DFT results

atomic I adsorbed on Ru/Si-terminated CsCl-type RuSi(110) precovered with 6.2 CO per nm², 0.97 nm² cell / rev-vdW-DF2 / shortest bond from adsorbate I to surface Ru 2.87 Å / shortest bond from adsorbate I to surface Si 3.00 Å